DFT results

Within PET-OMat-S (machine-learned potential), the (1 0 0) SrPdCuAsSb surface (P4/nmm, No. 129) (9.0 Å thick film) is found to have a surface energy of 0.55 J/m^2.